DFT results

HISS run on vanadium titanium oxide (V2TiO5) in #63 finished: calculated energy gap = 3.04 eV
DFT (PBEsol) run on platinum nickel phosphide (Pt5NiP) in #123, Ni-site Fe, 1 in 4 (remark: doubtful) finished: substitution energy E_sub = -0.80 eV
r2SCAN meta-GGA run on Ba4Au2AsP in #10, neutral As vacancy, 32-atom cell finished: average outward relaxation of the first-neighbor shell around the defect = 0.140 Å, largest atomic shift in the host crystal = 0.169 Å
DFT (PBEsol) run on Ag9Zn2Al in P4/mmm finished: density of states N(E) averaged over approximately EF ± 0.4 eV = 0.296 states/eV per atom